Simulation summary

When Hg6S5Se (Pmm2, #25) is calculated with DFT (PBEsol), the arithmetic mean of the Voigt and Reuss shear moduli is 15.33 GPa, the Young's modulus (Voigt–Reuss–Hill average) is 42.29 GPa, the Hill-averaged Poisson ratio is 0.380, the longitudinal sound speed in the polycrystalline material is 3.203 km/s, the transverse acoustic velocity vT in polycrystalline form is 1.410 km/s and the ΘD (elastic) is 160.2 K.

We ran DFT-LDA on ordered In0.75Ga0.25Sb (P-4m2, #115) and found that its arithmetic mean of the Voigt and Reuss shear moduli is 24.26 GPa, its Young's modulus (Voigt–Reuss–Hill average) is 62.35 GPa, its c11 is 84.18 GPa, its c12 is 23.00 GPa, its c13 is 37.29 GPa and its c33 is 71.17 GPa.

We ran DFT (PBEsol) on Sc2Ni2GeSi (P-6m2) and found that its arithmetic mean of the Voigt and Reuss shear moduli is 75.96 GPa, its Young's modulus (Voigt–Reuss–Hill average) is 191.2 GPa, its c11 is 282.8 GPa, its c12 is 114.1 GPa, its c13 is 79.85 GPa and its c33 is 148.6 GPa.

We ran MACE-MPA-0+D3(BJ) (machine-learned potential) on MgSeO4 (magnesium selenate) (I-4, #82) and found that its arithmetic mean of the Voigt and Reuss shear moduli is 3.52 GPa, its Young's modulus (Voigt–Reuss–Hill average) is 9.45 GPa, its c11 is 24.50 GPa, its c12 is 0.70 GPa, its c13 is 7.84 GPa and its c33 is 11.03 GPa.

We ran SevenNet-0+D3(BJ) (machine-learned potential) on Zr2SnS5Se (P3m1) and found that its arithmetic mean of the Voigt and Reuss shear moduli is 23.93 GPa, its Young's modulus (Voigt–Reuss–Hill average) is 61.20 GPa, its c11 is 120.6 GPa, its c12 is 40.45 GPa, its c13 is 19.38 GPa and its c33 is 54.78 GPa.

When WIn2BiO8 (Cmmm) is calculated with PET-MAD-S 1.6 (machine-learned potential), the arithmetic mean of the Voigt and Reuss shear moduli is 73.95 GPa, the Young's modulus (Voigt–Reuss–Hill average) is 194.3 GPa, the Hill-averaged Poisson ratio is 0.314, the longitudinal sound speed in the polycrystalline material is 5.835 km/s, the transverse acoustic velocity vT in polycrystalline form is 3.041 km/s and the ΘD (elastic) is 431.0 K.

We ran PET-OMat-S+D3(BJ) (machine-learned potential) on Cd6Be2Se5Te3 (P3m1) and found that its arithmetic mean of the Voigt and Reuss shear moduli is 13.77 GPa, its Young's modulus (Voigt–Reuss–Hill average) is 37.73 GPa, its c11 is 60.76 GPa, its c12 is 39.11 GPa, its c13 is 35.81 GPa and its c33 is 102.1 GPa.

When CuInY (P63/mmc, #194) is calculated with MACE-MPA-0 (machine-learned potential), the arithmetic mean of the Voigt and Reuss shear moduli is 32.40 GPa, the Young's modulus (Voigt–Reuss–Hill average) is 82.08 GPa, the c11 is 122.0 GPa, the c12 is 57.61 GPa, the c13 is 31.89 GPa and the c33 is 70.81 GPa.

When ordered TaSi0.5Ge0.5 (P2/m, #10) is calculated with PET-OMAD-S (machine-learned potential), the arithmetic mean of the Voigt and Reuss shear moduli is 58.89 GPa, the Young's modulus (Voigt–Reuss–Hill average) is 158.8 GPa, the Hill-averaged Poisson ratio is 0.349, the longitudinal sound speed in the polycrystalline material is 4.589 km/s, the transverse acoustic velocity vT in polycrystalline form is 2.212 km/s and the ΘD (elastic) is 294.1 K.

When HfMgO6Sc2 (R3, #146) is calculated with DFT (PBEsol), the arithmetic mean of the Voigt and Reuss shear moduli is 80.42 GPa, the Young's modulus (Voigt–Reuss–Hill average) is 208.5 GPa, the c11 is 304.7 GPa, the c12 is 145.4 GPa, the c13 is 102.8 GPa and the c33 is 245.8 GPa.

When ordered AlP0.5As0.25Sb0.25 (Amm2, #38) is calculated with PET-OMAD-S (machine-learned potential), the arithmetic mean of the Voigt and Reuss shear moduli is 34.63 GPa, the Young's modulus (Voigt–Reuss–Hill average) is 89.02 GPa, the Hill-averaged Poisson ratio is 0.285, the Vickers hardness HV from an empirical formula is 5.230 GPa, the longitudinal sound speed in the polycrystalline material is 5.903 km/s and the transverse acoustic velocity vT in polycrystalline form is 3.237 km/s.

When Al5InP6 (R3, #146) is calculated with PET-OMat-S (machine-learned potential), the arithmetic mean of the Voigt and Reuss shear moduli is 43.43 GPa, the Young's modulus (Voigt–Reuss–Hill average) is 109.7 GPa, the c11 is 139.6 GPa, the c12 is 53.60 GPa, the c13 is 36.58 GPa and the c33 is 161.8 GPa.